{"formula": "RbAgCeCl6", "sg": "P-31c", "xc": "r2SCAN+rVV10", "valence-band hole effective mass within the ab plane [m_0]": 23}
{"formula": "trigonal PrGdAg2O4", "sg": "P-3m1", "xc": "r²SCAN", "valence-band hole effective mass within the ab plane [m_0]": 2.7, "hole eff. mass (c direction) [m_0]": 8.0}
{"formula": "monoclinic Cs2TlSbBr6", "sg": "P21/c", "xc": "r2SCAN+rVV10", "effective hole mass along a direction tilted 2° from the normal to the a–b plane [m_0]": 0.20, "hole effective mass along the b axis [m_0]": 0.25, "hole eff. mass (2° from a) [m_0]": 0.27}
{"formula": "monoclinic Y2CdCl8", "sg": "C2/m", "xc": "r2SCAN+rVV10", "hole effective mass along the b axis [m_0]": 1.7, "hole effective mass along a direction 16° from [101] [m_0]": 2.3, "effective mass of holes at 32° to the c-axis [m_0]": 12}
{"formula": "monoclinic MgVF5", "sg": "P21/c", "xc": "r2SCAN+U", "hole eff. mass (c direction) [m_0]": 30}
{"formula": "BaLaS2F", "sg": "P4/nmm", "xc": "r2SCAN+rVV10", "valence-band hole effective mass within the ab plane [m_0]": 1.4}
{"formula": "tetragonal Rb4Mn3F10", "sg": "I4/mmm", "xc": "r2SCAN+U", "valence-band hole effective mass within the ab plane [m_0]": 29}
{"formula": "orthorhombic CsRb2PbBr5", "sg": "Immm", "xc": "r2SCAN+rVV10", "hole effective mass along a [m_0]": 0.21, "hole effective mass along the b axis [m_0]": 1.9}
{"formula": "KNa3Au2P2", "sg": "Pm", "xc": "r²SCAN", "hole effective mass along the b axis [m_0]": 0.67, "effective mass of holes at 10° to the c-axis [m_0]": 0.98, "hole effective mass at 10° from the a* axis [m_0]": 2.0}
{"formula": "Ba2NpO3N", "sg": "Immm", "xc": "r²SCAN", "hole effective mass along the b axis [m_0]": 1.4, "hole eff. mass (c direction) [m_0]": 9.2}
{"formula": "monoclinic NaY(IO3)4", "sg": "Cc", "xc": "r2SCAN+rVV10", "hole eff. mass (c direction) [m_0]": 7.2, "hole effective mass along the b axis [m_0]": 24}
{"formula": "triclinic Pb2(HF2)(PF6)F2", "sg": "P-1", "xc": "r2SCAN+rVV10", "hole effective mass along a direction 7° from [110] [m_0]": 2.4, "hole effective mass along a direction 15° from [1−10] [m_0]": 3.4, "effective mass of holes at 8° to the c-axis [m_0]": 9.6}
{"formula": "rhombohedral Cs2ScInBr6", "sg": "R-3", "xc": "r2SCAN+rVV10", "valence-band hole effective mass within the ab plane [m_0]": 0.76, "hole eff. mass (c direction) [m_0]": 0.86}
{"formula": "orthorhombic Sr2GeTe4", "sg": "Ama2", "xc": "r2SCAN+rVV10", "hole effective mass along a [m_0]": 0.75, "hole effective mass along the b axis [m_0]": 0.96, "hole eff. mass (c direction) [m_0]": 2.3}
{"formula": "monoclinic Gd2SCl4", "sg": "C2/c", "xc": "r²SCAN", "hole eff. mass (c direction) [m_0]": 1.6, "hole effective mass along the b axis [m_0]": 6.0, "hole effective mass perpendicular to the bc plane [m_0]": 11}
{"formula": "trigonal Cs3Na2CeBr9", "sg": "P-3m1", "xc": "r2SCAN+rVV10", "valence-band hole effective mass within the ab plane [m_0]": 1.9}
{"formula": "triclinic C22H24CdCl2N8O2S2", "sg": "P-1", "xc": "r2SCAN+rVV10", "hole eff. mass (2° from a) [m_0]": 4.7, "hole effective mass along a direction 10° from [111] [m_0]": 35}
{"formula": "monoclinic GdSb3O9", "sg": "P21/m", "xc": "r²SCAN", "hole effective mass along the b axis [m_0]": 6.3}
{"formula": "BaYAuTeSe2", "sg": "Cmcm", "xc": "r2SCAN+rVV10", "hole effective mass along a [m_0]": 0.23, "hole eff. mass (c direction) [m_0]": 0.82, "hole effective mass along the b axis [m_0]": 22}
{"formula": "tetragonal LaOCl", "sg": "P4/nmm", "xc": "r²SCAN", "valence-band hole effective mass within the ab plane [m_0]": 1.8, "hole eff. mass (c direction) [m_0]": 3.4}
{"formula": "orthorhombic MgMnF4", "sg": "Cmmm", "xc": "r2SCAN+U", "hole effective mass along a [m_0]": 2.4, "hole eff. mass (c direction) [m_0]": 3.8}
{"formula": "rhombohedral Mg3MnCl8", "sg": "R-3m", "xc": "r2SCAN+U+rVV10", "valence-band hole effective mass within the ab plane [m_0]": 1.9, "hole eff. mass (c direction) [m_0]": 2.9}
{"formula": "Mg4SiTe6", "sg": "Cc", "xc": "r2SCAN+rVV10", "hole eff. mass (3° from a) [m_0]": 0.36, "hole effective mass along the b axis [m_0]": 0.81, "effective hole mass along a direction tilted 3° from the normal to the a–b plane [m_0]": 3.2}
{"formula": "ZrTiO4", "sg": "C2/m", "xc": "r²SCAN", "hole effective mass along the b axis [m_0]": 2.6, "hole effective mass along a direction 29° from [101] [m_0]": 4.3, "hole effective mass along a direction 5° from [10−1] [m_0]": 12}
{"formula": "monoclinic InSbI4", "sg": "C2/m", "xc": "r2SCAN+rVV10", "effective mass of holes at 19° to the c-axis [m_0]": 0.42, "hole effective mass at 19° from the a* axis [m_0]": 1.9, "hole effective mass along the b axis [m_0]": 2.1}
{"formula": "BaSr5S6", "sg": "C2/m", "xc": "r2SCAN+rVV10", "hole effective mass along the b axis [m_0]": 0.92, "hole effective mass along a direction 7° from [101] [m_0]": 0.94, "hole effective mass along a direction 7° from [10−1] [m_0]": 0.96}
{"formula": "ZnSe3O9", "sg": "Cc", "xc": "r²SCAN", "hole eff. mass (6° from a) [m_0]": 6.1, "hole effective mass along the b axis [m_0]": 14, "effective hole mass along a direction tilted 6° from the normal to the a–b plane [m_0]": 36}
{"formula": "tetragonal KLi2NbSe4", "sg": "I-42m", "xc": "r2SCAN+rVV10", "valence-band hole effective mass within the ab plane [m_0]": 1.8, "hole eff. mass (c direction) [m_0]": 0.92}
{"formula": "trigonal CsNaTcCl6", "sg": "P-31c", "xc": "r2SCAN+rVV10", "valence-band hole effective mass within the ab plane [m_0]": 6.1, "hole eff. mass (c direction) [m_0]": 24}
{"formula": "CuTa2O6", "sg": "P-1", "xc": "r²SCAN", "hole mass m_h at 9° off the b-axis [m_0]": 2.0, "effective hole mass along a direction tilted 9° from the normal to the a–b plane [m_0]": 4.7}
{"formula": "monoclinic NaGeO(PO4)", "sg": "C2/c", "xc": "r²SCAN", "hole eff. mass (12° from a) [m_0]": 1.7, "effective hole mass along a direction tilted 12° from the normal to the a–b plane [m_0]": 7.4, "hole effective mass along the b axis [m_0]": 40}
{"formula": "hexagonal SrGaSbO", "sg": "P63mc", "xc": "r²SCAN", "valence-band hole effective mass within the ab plane [m_0]": 0.31, "hole eff. mass (c direction) [m_0]": 4.0}